Calculations on the (0001) face of cadmium oxide (CdO) [P6<sub>3</sub>/mmc] (d<sub>slab</sub> = 9.5 Å) with DFT (LDA) yield an electron affinity of 5.34 eV. With DFT-r2SCAN, we obtain for a (100)-oriented W<sub>4</sub>Ta surface [I4/m] (d<sub>slab</sub> = 10.7 Å) a density of states within about 0.2 eV of the Fermi level of 0.711 states/eV per atom. Calculations on Be substituting for B in Al6BAs7 [R3m] (1 in 4) with DFT-PBEsol yield a substitution energy of -1.13 eV. Calculations on a (11-20)-oriented Al<sub>3</sub>InN<sub>2</sub>P<sub>2</sub> surface [P3m1] (d<sub>slab</sub> = 5.3 Å) with DFT-HSE06 (remark: doubtful: it includes the strain energy of another functional's geometry) yield a surface energy of 0.44 J/m². With HSE06+D3, we obtain for γ-H<sub>4</sub>NBr a computed band gap of 5.67 eV. With DFT (LDA), we obtain for Tl2ZrBr6 [C2/m] a volume of 29.3 Å³ per atom. Calculations on NiPd<sub>2</sub> [P-1] with DFT-PBEsol yield a net moment of 0.48 μB per atom. With DFT-HSE06, we obtain for Ga<sub>6</sub>PSb<sub>4</sub>As [C2] a volume of 26.3 Å³ per atom.